First-principles data

- hexagonal titanium cobalt silicide TiCoSi (space group P-62m, hexagonal): PBEsol+DMFT largest lasting moment of a d shell in the paramagnet 0.161 μB, largest instantaneous moment of a d shell 1.607 μB, mass enhancement of the quasiparticles 1.289
- 2H-SiC (space group P6_3mc, hexagonal), -1.2% [1-100] uniaxial strain: DFT (PBEsol) calculated band gap 2.0 eV; vs experiment: unstrained SiC (2H, P63mc): band gap 3.33 eV (indirect)
- Ta10MoW (space group C2/m), -0.75% biaxial strain in the (001) plane: DFT (PBEsol) lowest optical phonon at the zone centre (negative if imaginary) 74.67 cm⁻¹
- cubic molybdenum oxide MoO2 (space group Fm-3m, cubic): HISS net moment 0.7 μB/atom